{"formula": "HfAl2O5 (amorphous)", "case": "one triplet O2 molecule", "xc": "r2SCAN+rVV10", "remark": "not checked against measurements; a learned potential made the glass; the search can miss sites where the gas takes an electron or reacts; in some cells the gas is partly an ion, which semilocal DFT favours, or some of the gas's spin passes to the glass", "solution energy E_sol at the lowest-energy site (gas-phase reference, negative = bound, median over 5 simulation cells) [eV]": 0.61, "solution energy E_sol including ZPE at the lowest-energy site (vs. the free gas, negative = bound, median of 5 cells) [eV]": 0.66}